{"formula": "PbHfO3", "sg": "P4mm", "xc": "vdW-DF-cx", "heat of formation [eV atom⁻¹]": -2.77}
{"formula": "LiHS", "sg": "Pmc21", "case": "-2% axial strain in the [010] direction", "xc": "HSE06@PBE", "calculated minimum direct band gap [eV]": 4.584}
{"formula": "SnSi4Ge5", "sg": "R3m", "case": "-1% biaxial strain in the (0001) plane", "xc": "LDA", "remark": "doubtful", "DOS near E_F (about ±0.2 eV) [states/eV per atom]": 0.074}
{"formula": "PbHgS2", "sg": "P3m1", "xc": "r²SCAN+rVV10", "volume [Å3/atom]": 30.0}
{"formula": "HfRe2", "sg": "P63/mmc", "xc": "PBE", "heat of formation [eV atom⁻¹]": -0.40}
{"formula": "Ga4SiO8", "sg": "C2/m", "xc": "PBE0@PBE", "calculated minimum direct band gap [eV]": 5.240}
{"formula": "InGaAlAs3", "sg": "P3m1", "xc": "r2SCAN", "remark": "doubtful: it includes the strain energy of another functional's geometry", "heat of formation [eV atom⁻¹]": -0.47}
{"formula": "Mg4CdZnO6", "sg": "P2/m", "xc": "PET-OMat-S (machine-learned potential)", "G_VRH [GPa]": 78.92, "isotropic Young's modulus in the Voigt–Reuss–Hill (VRH) scheme [GPa]": 200.5}
{"formula": "TaPtS3Se", "case": "sheet", "xc": "PBEsol", "lattice constant a [Å]": 3.419, "lattice parameter b [Å]": 5.870, "average nearest-neighbor distance ⟨d_NN⟩ [Å]": 2.417, "thickness excluding van der Waals radii [Å]": 3.240, "min. Ta–1NN distance [Å]": 2.329, "maximum first-shell bond length around tantalum [Å]": 2.974}
{"formula": "H2ZrTeO6", "sg": "R-3", "xc": "HSE06@PBE", "calculated minimum direct band gap [eV]": 5.048}
{"formula": "Sn3Ge3Si4", "sg": "Imm2", "xc": "PBE", "volume [Å3/atom]": 25.7}
{"formula": "HfTi3N4", "sg": "C2/m", "case": "-3% biaxial strain in the (100) plane", "xc": "PET-OMAD-S (machine-learned potential)", "strain energy E_s [meV/atom]": 23.89, "direction-averaged in-plane stress σ_ip (positive for tension) [GPa]": -13.25}
{"formula": "FeCoPdAu", "sg": "Pmmm", "case": "+4.5% shear, axes [001] and [100]", "xc": "EAM (force field)", "strain energy E_s [meV/atom]": 6.472, "τ_shear [GPa]": 3.381}
{"formula": "Co3Pt2Ni3", "sg": "P-4m2", "case": "+1.6% biaxial strain in the (001) plane", "xc": "LDA (VWN)", "DOS near E_F (about ±0.2 eV) [states/eV per atom]": 1.267, "spin polarization near the Fermi level [%]": -58.33, "maximum local spin moment [μB]": 1.716}
{"formula": "In4PAsSb2", "sg": "R3m", "case": "-1.5% biaxial strain in the (0001) plane, other dimensions held", "xc": "PBE", "average nearest-neighbor distance ⟨d_NN⟩ [Å]": 2.672, "min. P–1NN distance [Å]": 2.569, "maximum first-shell bond length around phosphorus [Å]": 2.662}
{"formula": "VNbO4", "sg": "I-4m2", "case": "+0.5% biaxial strain in the (001) plane", "xc": "PBE", "net magnetic moment μ [μ_B/atom]": 0.31}